First-principles data

r2SCAN+rVV10 run on Cs₂Ag₂ZrS₄ [C222, No. 21] finished: electron effective mass m* = 0.61 m₀
r2SCAN+rVV10 run on C₁₁H₁₀N₄O [Aea2, No. 41] finished: electron effective mass m* = 4.00 m₀
r²SCAN run on wadeite-type K₂TiSi₃O₉ finished: electron effective mass m* = 5.50 m₀
r²SCAN run on CsH₅P₂O₆ [C2/c, No. 15] finished: electron effective mass m* = 1.20 m₀
r²SCAN run on Pr(OH)2Cl [P21/m] finished: electron effective mass m* = 0.96 m₀
r2SCAN+rVV10 run on C₁₄H₉ClN₂O₂ [P2₁, No. 4] finished: electron effective mass m* = 14.00 m₀
r²SCAN run on FeMo₆Se₈ [P1, No. 1] finished: electron effective mass m* = 3.00 m₀
r2SCAN+rVV10 run on Rb₃SbSe₄ [Pnma, No. 62] finished: electron effective mass m* = 0.57 m₀
r²SCAN run on PbAuO₂ [P-1, No. 2] finished: electron effective mass m* = 0.45 m₀
r²SCAN run on Cs₂RbTlF₄ [P2/m, No. 10] finished: electron effective mass m* = 0.66 m₀
r²SCAN run on BiZn₂VO₆ [P-1, No. 2] finished: electron effective mass m* = 4.20 m₀
r2SCAN+U run on Ba₃CrHf₂O₉ [C2/m, No. 12] finished: electron effective mass m* = 1.30 m₀
r²SCAN run on Ruddlesden-Popper Ba₂ZrO₄ finished: electron effective mass m* = 0.57 m₀
r²SCAN run on monoclinic GeO₂ [P2₁/c, No. 14] finished: electron effective mass m* = 0.26 m₀
r²SCAN run on CsRb2GaO3 [C2/m] finished: electron effective mass m* = 0.39 m₀
r2SCAN+rVV10 run on Tl₂PdBrCl₃ [Amm2, No. 38] finished: electron effective mass m* = 0.86 m₀
r²SCAN run on Sr₂CaMoO₆ [Pmmn, No. 59] finished: electron effective mass m* = 1.30 m₀
r2SCAN+rVV10 run on LiBaYTe₃ [Cmcm, No. 63] finished: electron effective mass m* = 0.45 m₀
r²SCAN run on SrPd(SeO3)2 [C2/c] finished: electron effective mass m* = 4.20 m₀
r2SCAN+rVV10 run on GaSCl [Pmn2₁, No. 31] finished: electron effective mass m* = 0.42 m₀
r2SCAN+rVV10 run on Cs₂Ca₂NpS₆ [C2/m, No. 12] finished: electron effective mass m* = 4.00 m₀
r2SCAN+U run on Mg₆MnVO₈ [P4/mmm, No. 123] finished: electron effective mass m* = 0.37 m₀
r²SCAN run on RbErBeF6 [P21/m] finished: electron effective mass m* = 0.60 m₀
r²SCAN run on Na₃Dy₂(BO₃)₃ [Amm2, No. 38] finished: electron effective mass m* = 0.54 m₀